{"compound": "the aqueous equilibrium [Sb(OH)(H2O)4]²⁺ ⇌ [Sb(OH)2(H2O)2]⁺ + H2O + H⁺", "method": "LC-ωPBE-D3(BJ)/SMD//B3LYP-D4 with no outer waters and a literature proton hydration energy", "remark": "the same calculation in ωB97M-V/SMD missed its lab check; the method's mean absolute error on like measurements is 4.1 log units", "acidity constant pK_a at 25 °C": -8.1}